We ran transition-state theory on r2SCAN+rVV10 on the ligand transfer F* + SOCl2 → Cl* + SOFCl, which hands Cl to a top Zr atom (originally bonded to 6 F) on (100) surface of β-ZrF4 (lateral cell area of 1.54 nm²) (remark: this method missed its lab check on barriers; a higher saddle may lie on the way; a lower path may exist) and found that its common logarithm of the reaction frequency per free site in s⁻¹ at 150 °C, gas supplied at 1 Torr is -2.1, its common logarithm of the reaction frequency per free site in s⁻¹ at 250 °C, gas supplied at 1 Torr is -1.7, its common logarithm of the reaction frequency per free site in s⁻¹ at 350 °C, gas supplied at 1 Torr is -1.3, its log10 of the rate coefficient in s⁻¹ for crossing the activation barrier from the adsorbed state, 150 °C is -1.4, its log10 of the rate coefficient in s⁻¹ for crossing the activation barrier from the adsorbed state, 250 °C is 1.4 and its log10 of the rate coefficient in s⁻¹ for crossing the activation barrier from the adsorbed state, 350 °C is 3.2.
We ran r2SCAN on an O atom (bonded to 3 In and 1 Ga; to 4 In without the defect; 2.38 Å from the defect) at an O vacancy (charge 0; the missing O was bonded to 2 Ga and 1 Zn; nearest metals Ga at 1.5 Å, Ga at 1.7 Å, Zn at 2.1 Å, Ga at 3.2 Å and In at 3.5 Å) in amorphous In-Ga-Zn oxide (In:Ga:Zn = 10:1:1) (remark: such values missed their lab check; a learned potential made the glass; it may ionize in a larger cell) and found that its C_Q(¹⁷O) is -2.55 MHz and its ηQ is 0.50.
When a Si atom (bonded to 3 Si at 2.35 to 2.36 Å; 0.0 Å from the defect's centre; 0.7 Å into the Si from the interface) at a Si dangling bond (backed by three Si, a centre of the Pb family) (charge -1; 0.7 Å into the Si from the interface) in a stack of SiO2 on (111) silicon is calculated with PBEsol ΔSCF on HSE06 geometries (remark: atoms' shifts narrowly missed their lab check; one small model of the interface; the frozen core made Si's shifts 12% too large in test molecules), the Si 2p XPS chemical shift from the mean binding energy inside the defect-free silicon is -1.37 eV, the initial-state Si 2p CLS vs. the mean line of the defect-free Si interior is -1.36 eV and the final-state shift ΔEFS(Si 2p) from the mean line inside defect-free Si is -0.01 eV.
When an In atom (bonded to 6 O; 3.77 Å from the defect) at an O vacancy (charge +2; the missing O was bonded to 2 In and 1 Ga; nearest metals Ga at 1.9 Å, In at 2.5 Å, In at 2.8 Å, In at 3.2 Å and In at 3.6 Å) in amorphous In-Ga-O with In:Ga = 2:1 is calculated with r2SCAN (remark: such values missed their lab check, which had only other elements; a learned potential made the glass; includes a lasting rearrangement of the glass), the ¹¹⁵In C_Q is -326 MHz and the ηQ is 0.24.
When an H atom (neighbours Ga at 1.90 Å (which has 4 O), Zn at 2.02 Å (4 O), In at 2.05 Å (3 O); nearest O at 2.50 and 2.64 Å) at an O vacancy holding one H (charge 0; as H on metal; the missing O was bonded to 1 In, 1 Ga and 2 Zn; nearest metals In at 1.6 Å, Zn at 2.3 Å, Zn at 2.4 Å, Ga at 2.4 Å and Ga at 3.5 Å) in amorphous In-Ga-Zn oxide (In:Ga:Zn = 1:1:2) is calculated with LAK on r2SCAN geometries (remark: not checked against measurements; a learned potential made the glass; this form is never the stable one in HSE06), the ¹H isotropic hyperfine parameter a is 198 MHz, the weakest principal hyperfine coupling to the hydrogen-1 nucleus is 192 MHz, the intermediate-magnitude principal value of the ¹H hyperfine tensor is 195 MHz and the ¹H hyperfine interaction along the principal axis of strongest coupling is 208 MHz.
When the reaction Ru(PhEt)(chd)* → Ru(chd)* + PhEt* on Ru(10-15) precovered with 5.9 CO per nm² (1.69 nm² cell, PhEt: ethylbenzene, chd: 1,3-cyclohexadiene) is calculated with harmonic transition-state theory on rev-vdW-DF2 (remark: this method missed its lab check on clean surfaces' barriers; a bond is so stretched that an adsorbate may be little more than its pieces; an adsorbate's ring lies on the surface, and has nearly left its metal; may be too fast, as any rise to the separated fragments isn't counted), the log10 k_fwd (s⁻¹) at 200 °C is 11.7, the log10 k_fwd (s⁻¹) at 300 °C is 11.9 and the log10 k_fwd (s⁻¹) at 400 °C is 12.1.
We ran PBEsol ΔSCF on r2SCAN geometries on F incorporated on the O sublattice adjacent to Al incorporated on the Ge sublattice in alpha-quartz GeO2 in #152 (charge 0, atom: O with 1 Al at 1.70 Å and 1 Ge at 1.72 Å, 1.7 Å from the defect) (remark: such values missed their lab check) and found that its O 1s core-level shift relative to the perfect crystal is -0.75 eV.
When Si incorporated on the Y sublattice in bixbyite Y2O3 (charge 0, spin 1/2, on the Y site with 6 O at a mean 2.28 Å, about C1 symmetry, nucleus: O with 1 Si at 1.66 Å and 3 Y at 2.52 to 2.75 Å, 2.65 Å from the atom with the most spin) is calculated with r2SCAN on HSE06 geometries (remark: this charge is never the stable one; in a test radical the isotropic part was over 25% off the all-electron value), the isotropic ¹⁷O hyperfine constant A_iso is -37.6 MHz and the anisotropic ¹⁷O hyperfine coupling constant b (A∥ = a + 2b) is -1.99 MHz.
When the etch step COF2(g) → COF (on 1 As) + F (on 1 In) (COF2 breaking its C-F bond) on bare (110) surface of In0.5Ga0.5As (periodic slab with a lateral area of 1.46 nm²) is calculated with r2SCAN+rVV10 (remark: the alloy is an ordered stand-in; the saddle covers only a later part of the step; so low a frequency is only rough), the TS imaginary frequency (lower bound) is 179 cm⁻¹.
When a short-circuited RuO2(100)/Hf0.5Zr0.5O2(001)/RuO2(100) capacitor with a polar Pca2_1 film and O-terminated electrodes (8 cation planes thick, ordered alloy, rutile RuO2 strained to fit the film, abrupt single-domain model, polarization counted from cubic fluorite, polarized from bottom to top, with one O moved from the film's outermost layer into the electrode at the top interface, one per 79 Å², neutral cell, planes counted from the interface that the polarization points away from) is calculated with r2SCAN+rVV10 (remark: not checked against measurements; the film became distorted at an interface), the polar cation–anion off-centring along the film normal in cation layer 2 is 0.05 angstrom, the polar cation–anion off-centring along the film normal in cation layer 4 is 0.15 angstrom, the polar cation–anion off-centring along the film normal in cation layer 5 is 0.16 angstrom, the polar cation–anion off-centring along the film normal in cation layer 6 is 0.15 angstrom and the polar cation–anion off-centring along the film normal in cation layer 7 is 0.15 angstrom.
We ran RPBE//rev-vdW-DF2 on HCl* dissociation into Cl* and H* on N-precovered, Si-terminated tetragonal WSi2(112) (7.2 N/nm²) (simulation cell of 1.24 nm² in the surface plane) (remark: the surface itself rearranges; an adsorbed state may be short-lived; the saddle has no imaginary mode on a rigid slab) and found that its activation energy from the adsorbed reactant is 0.25 eV.
When gaseous BClI2 (name: chlorodiiodoborane) is calculated with binary-encounter-Bethe (BEB) theory on G0W0 levels//ωB97X-D3(BJ) (remark: not checked against measurements), the 10 eV total electron ionisation (EI) cross-section is 0.0552 Å², the 12 eV total electron ionisation (EI) cross-section is 1.36 Å², the 15 eV total electron ionisation (EI) cross-section is 4.05 Å², the 20 eV total electron ionisation (EI) cross-section is 8.12 Å², the 30 eV total electron ionisation (EI) cross-section is 12.9 Å² and the 50 eV total electron ionisation (EI) cross-section is 15.8 Å².